r2SCAN+rVV10 predicts that tricarbonyl(trimethylenemethane)ruthenium adsorbed on a full inhibitor layer of 1-octanethiol (bound by OctSH → C8H17S* + ½ H2; 6.1 per nm²) on clean (111) surface of copper (1.48 nm² cell) has a closest approach of the molecule's O to any inhibitor H atom of 2.66 Å, a height of the precursor's Ru relative to the undisturbed layer's topmost non-H atom of 4.0 Å and a Q_Bader(adsorbate) of -0.01 e.